Calculated properties

Q: What does HSE06 give for Li2PbUCl8 (space group P-1)?
A: The computed direct band gap is 3.17 eV.

Task: estimate the HSE06 result for ordered Na0.25Li0.75NbO3 (space group Im-3).
Answer: computed direct band gap 3.87 eV and computed band gap in the presence of spin-orbit coupling 3.81 eV

Task: estimate the r2SCAN result for LiCdScCl6 (space group P-31c).
Answer: computed direct band gap 4.12 eV

Q: What does HSE06 give for RbSrGaF6 (space group P312)?
A: The computed direct band gap is 8.10 eV and the computed band gap in the presence of spin-orbit coupling is 8.10 eV.

Task: estimate the HSE06 result for Li2TlAsS4 (space group I-42m).
Answer: computed direct band gap 2.36 eV, computed band gap in the presence of spin-orbit coupling 2.23 eV and computed minimum direct band gap with spin-orbit coupling 2.35 eV

Q: What does HSE06 give for Li2NpBr6 (space group P-31c)?
A: The computed direct band gap is 3.21 eV.

Q: What does HSE06 give for C15H14CuIN6O2 (space group P-1)?
A: The computed direct band gap is 2.61 eV, the computed band gap in the presence of spin-orbit coupling is 2.53 eV and the computed minimum direct band gap with spin-orbit coupling is 2.54 eV.

Task: estimate the HSE06 result for Na2Ni2PtO6 (space group C2/m).
Answer: computed direct band gap 2.14 eV and computed band gap in the presence of spin-orbit coupling 2.02 eV

Task: estimate the HSE06 result for Sr2EuI6 (space group C2/m).
Answer: computed direct band gap 3.29 eV and computed band gap in the presence of spin-orbit coupling 3.03 eV

Q: What does HSE06 give for Cs2BO2(OH) (space group Pnma)?
A: The computed direct band gap is 4.74 eV and the computed band gap in the presence of spin-orbit coupling is 4.74 eV.

Q: What does r2SCAN+U+rVV10 give for TlBiMnCl6 (space group P-31c)?
A: The computed direct band gap is 3.81 eV and the computed band gap in the presence of spin-orbit coupling is 2.69 eV.

Task: estimate the HSE06 result for TiVO4 (space group C2).
Answer: computed direct band gap 1.96 eV

Q: What does HSE06 give for HoAl3(BO3)4 (space group R32) (remark: 4f levels left out)?
A: The computed direct band gap is 7.59 eV.

Q: What does HSE06 give for NaAg3Cl4 (space group I-42m)?
A: The computed direct band gap is 3.17 eV and the computed band gap in the presence of spin-orbit coupling is 2.77 eV.

Task: estimate the HSE06 result for CsTlPbF6 (space group P312).
Answer: computed direct band gap 4.68 eV, computed band gap in the presence of spin-orbit coupling 4.57 eV and computed minimum direct band gap with spin-orbit coupling 4.58 eV

Q: What does r2SCAN+rVV10 give for Cs8Au2S3 (space group Cmmm)?
A: The computed direct band gap is 1.49 eV and the computed band gap in the presence of spin-orbit coupling is 1.39 eV.

Task: estimate the HSE06 result for LiBC2O4F2·2H2O (space group P21/c).
Answer: computed direct band gap 5.14 eV and computed band gap in the presence of spin-orbit coupling 5.14 eV

Q: What does HSE06 give for Rb2PbTh2Te6 (space group C2/m)?
A: The computed direct band gap is 2.68 eV, the computed band gap in the presence of spin-orbit coupling is 2.34 eV and the computed minimum direct band gap with spin-orbit coupling is 2.54 eV.

Q: What does HSE06 give for Li7N2I (space group R3m)?
A: The computed direct band gap is 2.93 eV, the computed band gap in the presence of spin-orbit coupling is 2.87 eV and the computed minimum direct band gap with spin-orbit coupling is 2.91 eV.

Task: estimate the HSE06 result for MgAl2O4 (space group Pnma).
Answer: computed direct band gap 5.87 eV and computed band gap in the presence of spin-orbit coupling 5.87 eV

Task: estimate the HSE06 result for C9H6FNO2 (space group P21/c).
Answer: computed direct band gap 4.08 eV and computed band gap in the presence of spin-orbit coupling 3.98 eV

Q: What does HSE06 give for Ga2O3 (space group R3m)?
A: The computed direct band gap is 3.78 eV and the computed band gap in the presence of spin-orbit coupling is 3.78 eV.
When Ga2O3 (β, monoclinic) is measured, the band gap is 4.8 eV (approximate). When Ga2O3 (β, monoclinic, C2/m) is measured, the smallest direct gap is 4.76 eV.

Q: What does HSE06 give for C6H16N2O6P2Pb (space group C2/c)?
A: The computed direct band gap is 5.20 eV, the computed band gap in the presence of spin-orbit coupling is 4.57 eV and the computed minimum direct band gap with spin-orbit coupling is 4.61 eV.

Q: What does r2SCAN+rVV10 give for C7H10N6O8S (space group P-1)?
A: The computed direct band gap is 1.75 eV.